Computed values

amorphous indium-zinc oxide (1:2 In:Zn), H atom (neighbours In at 1.87 Å (which has 4 O), Zn at 1.91 Å (4 O); nearest O at 2.62 and 2.74 Å) at an O vacancy holding two H (charge +2; as one H on metal and a hydroxyl; the missing O was bonded to 2 In and 2 Zn; nearest metals In at 2.1 Å, Zn at 2.1 Å, Zn at 2.4 Å, In at 2.8 Å and Zn at 3.0 Å); r²SCAN (remark: such values missed their lab check, which had only other elements; a learned potential made the glass); quadrupolar coupling C_Q(²H) 0.048 MHz; quadrupolar asymmetry parameter η_Q 0.12
amorphous phase of In-Ga-Zn-O with 1:2:1 cation stoichiometry, H atom (of a hydroxyl; nearest O at 0.973 and 2.24 Å; its O has Ga at 1.90 Å (which has 4 O), In at 2.27 Å (6 O), In at 2.60 Å (6 O)) at interstitial H (charge -1; as a hydroxyl; nearest metals Ga at 2.5 Å, In at 2.7 Å, In at 3.0 Å, Ga at 3.1 Å and Zn at 3.1 Å); LAK on r2SCAN geometries (remark: such values missed their lab check, which had only other elements; a learned potential made the glass; it may ionize in a larger cell; metals trap two of the electrons, and in HSE06 such forms are almost never as stable as charge +1); quadrupolar coupling C_Q(²H) 0.274 MHz; quadrupolar asymmetry parameter η_Q 0.06
amorphous phase of In-Ga-Zn-O with 2:1:3 cation stoichiometry, H atom (neighbours Zn at 1.62 Å (which has 3 O), In at 1.89 Å (5 O); nearest O at 2.24 and 2.34 Å) at interstitial H (charge -1; as H on metal; nearest metals Zn at 1.6 Å, In at 1.9 Å, Zn at 2.4 Å, Zn at 2.5 Å and Ga at 2.9 Å); r²SCAN (remark: such values missed their lab check, which had only other elements; a learned potential made the glass; usually not the lowest form at this charge); quadrupolar coupling C_Q(²H) 0.050 MHz; quadrupolar asymmetry parameter η_Q 0.70
amorphous gallium-zinc oxide (1:5 Ga:Zn), H atom (neighbours Zn at 1.64 Å (which has 2 O), Ga at 1.83 Å (4 O), Zn at 2.20 Å (3 O); nearest O at 2.35 and 2.61 Å) at an O vacancy holding one H (charge -1; as H on metal; the missing O was bonded to 1 Ga and 3 Zn; nearest metals Zn at 1.6 Å, Zn at 2.2 Å, Zn at 2.2 Å, Ga at 2.3 Å and Zn at 3.3 Å); r²SCAN (remark: such values missed their lab check, which had only other elements; a learned potential made the glass; it may ionize in a larger cell; metals trap two of the electrons, and in HSE06 such forms are almost never as stable as charge +1); quadrupolar coupling C_Q(²H) 0.062 MHz; quadrupolar asymmetry parameter η_Q 0.50
amorphous Ga-Zn oxide (Ga:Zn = 2:1), H atom (neighbours Ga at 1.56 Å (which has 3 O); nearest O at 2.60 and 2.62 Å) at an O vacancy holding one H (charge -1; as H on metal; the missing O was bonded to 3 Ga; nearest metals Ga at 1.2 Å, Ga at 1.8 Å, Ga at 2.8 Å, Ga at 2.9 Å and Zn at 3.5 Å); HSE06 on r2SCAN geometries (remark: such values missed their lab check, which had only other elements; a learned potential made the glass; metals trap two of the electrons); quadrupolar coupling C_Q(²H) 0.079 MHz; quadrupolar asymmetry parameter η_Q 0.02
amorphous phase of In-Ga-Zn-O with 10:1:1 cation stoichiometry, H atom (neighbours In at 1.82 Å (which has 4 O), Zn at 2.16 Å (4 O); nearest O at 2.61 and 2.64 Å) at interstitial H (charge -1; as H on metal; nearest metals In at 1.8 Å, Zn at 2.2 Å, In at 2.8 Å, In at 3.2 Å and In at 3.2 Å); r²SCAN (remark: such values missed their lab check, which had only other elements; a learned potential made the glass; usually not the lowest form at this charge; includes a lasting rearrangement of the glass); quadrupolar coupling C_Q(²H) 0.048 MHz; quadrupolar asymmetry parameter η_Q 0.15
amorphous In-Ga-Zn oxide (In:Ga:Zn = 1:4:1), H atom (neighbours Zn at 1.62 Å (which has 3 O), Ga at 1.68 Å (4 O); nearest O at 2.56 and 2.56 Å) at an O vacancy holding one H (charge +1; as H on metal; the missing O was bonded to 2 Ga and 1 Zn; nearest metals Zn at 1.6 Å, Ga at 1.7 Å, Ga at 3.1 Å, Ga at 3.1 Å and Ga at 3.3 Å); LAK on r2SCAN geometries (remark: such values missed their lab check, which had only other elements; a learned potential made the glass); quadrupolar coupling C_Q(²H) 0.114 MHz; quadrupolar asymmetry parameter η_Q 0.02
amorphous Ga-Zn oxide (Ga:Zn = 1:2), H atom (neighbours Ga at 1.56 Å (which has 3 O); nearest O at 2.58 and 2.69 Å) at interstitial H (charge -1; as H on metal; nearest metals Ga at 1.6 Å, Ga at 2.4 Å, Zn at 3.0 Å, Zn at 3.2 Å and Zn at 3.3 Å); HSE06 on r2SCAN geometries (remark: such values missed their lab check, which had only other elements; a learned potential made the glass; usually not the lowest form at this charge; includes a lasting rearrangement of the glass); quadrupolar coupling C_Q(²H) 0.077 MHz; quadrupolar asymmetry parameter η_Q 0.08